Calculated properties

Compound & Space group & System & Functional & Volume per atom [Å3/atom] \\
\hline
Hf10Ga4Sn3N & P31m & no spin & r2SCAN meta-GGA & 19.2 \\
triclinic BaCHF$_{2}$ & P$\bar{1}$, No. 2 & - & r2SCAN+rVV10 & 14.4 \\
Mg2RuCl6 & R-3, no. 148 & - & r2SCAN+rVV10 & 21.1 \\
Sr29La2O32 & I4/mmm & - & r2SCAN meta-GGA & 17.5 \\
hexagonal Rb$_{3}$Ho$_{2}$I$_{9}$ & P6$_{3}$/m, No. 176 & - & r2SCAN+rVV10 & 57.0 \\
orthorhombic SrHo$_{2}$Te$_{4}$ & Pnma, No. 62 & - & r2SCAN+rVV10 & 33.6 \\
monoclinic Cs$_{2}$K$_{2}$Ge$_{2}$Ta$_{2}$Si$_{2}$O$_{15}$ & C2, No. 5 & - & r2SCAN meta-GGA & 16.5 \\
NiAs-type barium oxide & - & - & r2SCAN meta-GGA & 21.2 \\
trigonal MgZnTe$_{2}$ & P3m1, No. 156 & - & optB86b-vdW & 30.7 \\
Tl(OH)F2 & R3m & - & r2SCAN+rVV10 & 13.2 \\
orthorhombic Rb$_{2}$GeBr$_{4}$ & Pnma, No. 62 & - & r2SCAN meta-GGA & 36.7 \\
orthorhombic La$_{2}$Ni$_{2}$Se & Cmmm, No. 65 & - & r2SCAN meta-GGA & 21.9 \\
cubic ZrNiSb & F$\bar{4}$3m, No. 216 & - & r2SCAN meta-GGA & 19.0 \\
monoclinic Mg$_{8}$Sn$_{3}$Se$_{14}$ & P2/c, No. 13 & - & r2SCAN+rVV10 & 22.7 \\
tetragonal Sc$_{4}$TeSe$_{4}$ & I4/m, No. 87 & - & r2SCAN meta-GGA & 23.3 \\
trigonal ZnGeTeO$_{6}$ & P312, No. 149 & - & r2SCAN meta-GGA & 10.8 \\
orthorhombic lithium metavanadate & Pbcn, No. 60 & - & r2SCAN+U & 11.8 \\
CaTi4SnGe2O12 & Pmmn & - & r2SCAN meta-GGA & 13.5 \\
Na2IrN & P3112 & - & r2SCAN meta-GGA & 17.5 \\
tetragonal NaPb$_{14}$GdS$_{16}$ & I4/mmm, No. 139 & - & r2SCAN+rVV10 & 25.9 \\
Cs2SmYS4 & Pmma & - & r2SCAN meta-GGA & 29.8 \\
monoclinic B$_{3}$AsO$_{6}$ & C2/c, No. 15 & - & DFT (PBEsol) & 12.9 \\
orthorhombic Zn$_{2}$BeSe$_{3}$ & Cmc2$_{1}$, No. 36 & - & r2SCAN meta-GGA & 20.7 \\
GaAlS2 & C2/c & - & r2SCAN+rVV10 & 23.3 \\